V2W5 in C2/m; r2SCAN+SOC (remark: doubtful: it includes the strain energy of another functional's geometry); formation energy -0.08 eV per atom
digallium pentatelluride in Cmc2_1, free-standing 2D crystal, 1 layer; rVV10; formation energy -0.09 eV per atom
Cu8PtTi2 in C2/m; PBEsol; formation energy -0.08 eV per atom
ScRhAs in P-62m; HSE06 (remark: doubtful: it includes the strain energy of another functional's geometry); formation energy -1.35 eV per atom
ordered PbS0.25Te0.5Se0.25 in I4/mmm; MACE-MPA-0 (machine-learned potential); formation energy -0.46 eV per atom
SrO3 in Aea2; LAK; formation energy -1.61 eV per atom
AlCuPdZn in P4mm; HSE06 (remark: doubtful: it includes the strain energy of another functional's geometry); formation energy -0.55 eV per atom
Ni2AuIn4 in R-3m; LDA (remark: doubtful: it includes the strain energy of another functional's geometry); formation energy -0.08 eV per atom